- CoPS (No. 31), uniaxial ε_[100] = +2%, ε⊥ = 0: DFT-PBEsol elastic strain energy 4.936 meV/atom, uniaxial normal stress (compression negative) 5.967 GPa
- Pt₇Ni (No. 225), (001) plane strained biaxially by +2%: MACE-MPA-0 (machine-learned potential) elastic strain energy 6.929 meV/atom, average of the two in-plane principal stresses (tension taken as positive) 3.395 GPa
- Zn₃In₂O₆ (No. 160), (0001)-plane biaxial strain: +3%, cell clamped out of plane: DFT-PBEsol elastic strain energy 24.04 meV/atom, average of the two in-plane principal stresses (tension taken as positive) 9.355 GPa
- Li₂H₄O₂BrI (No. 25), -0.5% [001] uniaxial strain: SevenNet-0+D3(BJ) (machine-learned potential) elastic strain energy 0.034 meV/atom, uniaxial normal stress (compression negative) -0.158 GPa
- Ga₃Al₂PAs₄ (No. 160), -0.8% [11-20] uniaxial strain: DFT-r2SCAN elastic strain energy 0.565 meV/atom, uniaxial normal stress (compression negative) -1.020 GPa
- wurtzite BP, -1.6% [0001] uniaxial strain: DFT-r2SCAN elastic strain energy 4.736 meV/atom, uniaxial normal stress (compression negative) -8.056 GPa
- ScO₂ (No. 12), +1.5% [100] uniaxial strain: optB88-vdW elastic strain energy 1.659 meV/atom, uniaxial normal stress (compression negative) 3.571 GPa
- RaSr2Se3 (P-3m1), -1% biaxial strain in the (11-20) plane: DFT-r2SCAN elastic strain energy 1.794 meV/atom, average of the two in-plane principal stresses (tension taken as positive) -0.855 GPa